Simulation summary

crystal & space group & case & functional & remark & result \\
\hline
WTi$_{2}$C$_{3}$ & Cm & on the lattice of WMo2C3 & DFT (r2SCAN) & doubtful & electrical resistivity at 300 K 182.1 uOhm cm \\
Ca$_{2}$CuInS$_{4}$ & I-42m & - & vdW-DF & - & computed smallest direct gap 1.036 eV \\
Cs$_{5}$AgBr$_{4}$ & I4/mmm & - & GW (G0W0 from r²SCAN) & - & computed smallest direct gap 3.634 eV \\
HgTlInSnBr$_{4}$ & Cm & - & DFT (PBEsol) & - & minimum optical phonon frequency ω$_{min}$ at the Γ point (imaginary modes negative) 16.63 cm⁻¹; direction-averaged optical dielectric constant 7.650; n$_{∞}$ (orientational average) 2.766 \\